Simulation summary

Task: estimate the r2SCAN ΔSCF on r2SCAN+rVV10 geometries result for an O atom (in C4H13N2O3Si; bonded to 2 O) of the adsorbed product of the step O-SiH(NMe2)2* + O3 → O-Si(NMe2)2(OOOH)* (earlier: SiH(NMe2)3 binds at O-H and loses NMe2 as HNMe2) on OH-terminated α-cristobalite SiO₂(101) bearing 4.9 single Si–OH groups per square nanometer (coverage 0.61 per nm²) (remark: not checked against measurements; the product may have lower forms).
Answer: initial-state part of the O 1s shift (relative to O bonded to 2 O in gaseous O3) -4.27 eV